Computed values

DFT (PBE) gives B1 magnesium monoxide (under biaxial strain of +1.2% in the (111) plane) a static k value of 11.4. Experiment gives unstrained MgO (periclase, Fm-3m) a static permittivity of 9.8.
HSE06 hybrid DFT gives a 2D sheet of Fe₂PCl a largest atomic spin magnetic moment of 2.961 μB.
vdW-DF-cx predicts that rock-salt RbH [Fm-3m] (+1.5% biaxial strain in the (001) plane, other dimensions held) (remark: without LO-TO splitting) has a highest phonon wavenumber at q = 0 (without LO–TO splitting) of 437 cm^-1.
DFT (PBEsol) predicts that Zn₂GaSc₃O₈ [Cm, No. 8] (lattice parameters set to Zn₂GaAl₃O₈ values) has an average electron effective mass of 0.44 mₑ.
DFT (PBEsol) gives TaMo₂ [I4/mmm, No. 139] a volume of 16.0 Å3/atom.
PET-OMAD-S (machine-learned potential) predicts that SnZrGe2 [P3m1] has a volume of 22.4 Å3/atom.
HSEsol predicts that beta-chromium orthophosphate [Cmcm, No. 63] (remark: not the ground state) has a magnetic moment per atom of 0.50 μB/atom.
MACE-MPA-0 (machine-learned potential) predicts that MgAuP [Pnma] has a min. optical phonon freq. at Γ (imag. as negative) of -28.47 cm^-1.